1. rhombohedral CdSnPSb (space group R3m), using the PbSnPSb cell parameters: PBE+D3(BJ) mean distance to the nearest neighbour 2.591 Å, mean distance from the Cd site to its 3 nearest neighbours 2.491 Å
2. trigonal InGaAlAs3 (space group P3m1), (0001) in-plane biaxial strain of -4.5%, no out-of-plane cell relaxation: PBE mean distance to the nearest neighbour 2.457 Å, shortest distance from As to its first shell of neighbours 2.435 Å, longest distance from As to its first shell of neighbours 2.612 Å
3. WMo2Re2S10, sheet, +3.6% biaxial strain in its plane: PBE mean distance to the nearest neighbour 2.415 Å, height between the outermost atoms 3.105 Å, shortest distance from Re to its first shell of neighbours 2.377 Å, longest distance from Re to its first shell of neighbours 2.516 Å
4. hexagonal ZrTaN2 (space group P-6m2), ε = -2.25% along [11-20], all other strain components zero: PBE mean distance to the nearest neighbour 2.211 Å, shortest distance from Zr to its first shell of neighbours 2.277 Å, longest distance from Zr to its first shell of neighbours 2.289 Å
5. orthorhombic HfZrW2Nb2 (space group Imm2), using the HfZrW2Mo2 cell parameters: PBEsol mean distance to the nearest neighbour 2.812 Å, mean distance from the Nb site to its 6 nearest neighbours 2.661 Å
6. SnBiGaTe4, two-dimensional (2D) nanosheet: PBE mean distance to the nearest neighbour 3.016 Å, height between the outermost atoms 10.87 Å, lattice constant a 4.324 Å, mean distance from the Ga site to its 6 nearest neighbours 2.975 Å
7. trigonal Hf2Zr3NbN6 (space group P3m1), +1.2% shear, axes [1-100] and [0001]: PBEsol mean distance to the nearest neighbour 2.231 Å, shortest distance from Hf to its first shell of neighbours 2.215 Å, longest distance from Hf to its first shell of neighbours 2.303 Å
8. orthorhombic AuCuO (space group Cmme), using the AgCuO cell parameters: PBEsol mean distance to the nearest neighbour 1.917 Å, mean distance from the Au site to its 2 nearest neighbours 2.085 Å